First-principles data

Task: estimate the r2SCAN+rVV10 result for CsNH4O(011) (P21/c) (terminated by H (out of NH2O), with NHO (out of NH2O) and CsH beneath).
Answer: surface energy per unit area 0.40 J/m2